Simulation summary

When BiLaO$_{4}$ (P2$_{1}$/c, No. 14) (element: O) is calculated with r²SCAN, the E$_{f}$(V_O) at the surface is -0.75 eV.
We ran r2SCANh on ScBe$_{3}$N$_{3}$ (P6$_{3}$/mmc, No. 194) and found that its net spin moment is 0.00 μ_B/atom.
We ran r²SCAN on MnGeTe$_{2}$ (R-3m, No. 166) and found that its volume is 25.9 Å³ per atom.
When ZrHfO$_{4}$ (P-4m2, No. 115) is calculated with r²SCAN, the formation energy is -3.76 eV per atom.
We ran r2SCAN+rVV10 on the (10-1) surface of Bi$_{2}$Rh$_{2}$Ba (P2$_{1}$/m, No. 11) and found that its γ$_{surf}$ is 0.97 J m-2.
When Ba2La2Cu13 (R-3m) is calculated with r²SCAN, the shear modulus G is 11 GPa and the modulus of elasticity is 29 GPa.
When Mg$_{2}$OS (Pmmn, No. 59) is calculated with r²SCAN, the compression modulus is 100 GPa.
When CuTlF$_{3}$ (I4/mcm, No. 140) is calculated with a learned potential, on slabs that it relaxed and DFT didn't, the weighted surface energy ⟨γ⟩ from the Wulff construction (slabs optimised with an ML potential, not with DFT) is 0.46 J m-2, the relative area of the predominant {hkl} family on the equilibrium crystal shape (ECS), from MLIP-optimized slabs without DFT reoptimization is 38 %, the flatness of the Wulff construction from slabs optimized with a machine-learned interatomic potential and not with DFT is 1, the equilibrium morphology elongation (slabs optimised with an ML potential, not with DFT) is 1.17 and the Wulff shape sphericity (MLIP-relaxed slabs, no DFT relaxation) is 0.94.
We ran HSE on Li$_{3}$NaSi$_{4}$O$_{10}$ (C2/m, No. 12) and found that its calculated smallest valence-to-conduction band separation at the same k-point is 6.19 eV.
When SnZr$_{2}$ (P6$_{3}$/mmc, No. 194) is calculated with r²SCAN, the compression modulus is 113 GPa.
When GaInZn$_{16}$Mg$_{6}$Te$_{24}$ (P1, No. 1) (nonmagnetic calculation) is calculated with HSEsol, the volume is 29.6 Å³ per atom.
When V$_{2}$TiO$_{7}$ (Pa-3, No. 205) is calculated with r²SCAN, the mean sound velocity (Debye average) is 4.15 km s⁻¹, the maximum sound velocity over all directions is 7.01 km s⁻¹, the lowest elastic wave velocity along any direction is 3.42 km s⁻¹, the polycrystalline acoustic impedance is 18.2 MRayl and the minimum lattice thermal conductivity at 300 K (Cahill model) is 1.06 W/mK.